Computed values

Within r²SCAN, interstitial C in β-Si3N4 in P63/m (charge -1, Cs symmetry, atom: the defect's C, with 1 N and 3 Si as neighbours) is found to have an Einstein frequency along the stiffest axis (all other atoms fixed) of 902 cm⁻¹, an Einstein-oscillator wavenumber ν̃_E for one atom vibrating along its second-stiffest axis in an otherwise rigid lattice of 820 cm⁻¹ and an Einstein wavenumber along the softest principal axis (all other atoms fixed) of 699 cm⁻¹.
tetragonal (P42/nmc) ZrO2 co-doped with 12.5 at.% Y and 6.25 at.% W (cation basis) (fully relaxed, single Zr26Y4W2O64 SQS) was studied in HSE06 (remark: not checked against measurements; the tetragonal cell is distorted, and is tetragonal only on average), where its ⟨ε_∞⟩ equals 4.65.